Calculated properties

* Zr2FeSi2 (C2/m, No. 12): hybrid DFT (HSE06) incompressibility 171 GPa
* Nb6WPd (I4/mmm): DFT-PBEsol incompressibility 206 GPa
* BaSrAgAs (F-43m, No. 216): PET-MAD-S 1.6 (machine-learned potential) incompressibility 37 GPa
* InHSe (P-1, No. 2): rev-vdW-DF2 incompressibility 11 GPa
* LaFe2Si (P6_3/mmc, No. 194): DFT-PBEsol incompressibility 113 GPa
* RbInBiH (P3m1, No. 156): MACE-MPA-0 (machine-learned potential) incompressibility 20 GPa
* Cu2SnSe2Te (Imm2, No. 44): MACE-MPA-0 (machine-learned potential) incompressibility 49 GPa
* OsF2I2 (Cmmm, No. 65): rVV10 incompressibility 22 GPa
* SrMg2Zn6 (Immm): MACE-MPA-0 (machine-learned potential) incompressibility 37 GPa
* Cr3Cu (Cmmm, No. 65): DFT-PBEsol incompressibility 244 GPa
* Nb2Mo5 (C2/m): hybrid DFT (HSE06) incompressibility 259 GPa
* V3PtB4 (Pmmm, No. 47): PET-OMAD-S (machine-learned potential) incompressibility 257 GPa
* InGaAl5Sb7 (R3m, No. 160): hybrid DFT (HSE06) incompressibility 54 GPa
* Cu3InSb2 (Cmcm, No. 63): PET-OMAD-S (machine-learned potential) incompressibility 84 GPa
* Pd5Cu (P-6m2, No. 187): DFT-PBEsol incompressibility 197 GPa
* W2MoAl7Co (Cm, No. 8): DFT (r2SCAN) incompressibility 169 GPa